Simulation summary

crystal, symmetry, case, method, result
ordered Mg0.5Cd0.5S0.5Se0.5, "Pmc2_1, No. 26", "Bi_S, 1 in every 8 substituted", BLYP+D3(BJ), total spin magnetic moment of the cell 1 μB; maximum local spin moment 0.545 μB
α-potassium lutetium tungstate, -, "neutral V_O (site 4 of 4), pure-element reservoirs, 24-atom supercell", r2SCAN+D3(BJ)-ATM, formation enthalpy 5.96 eV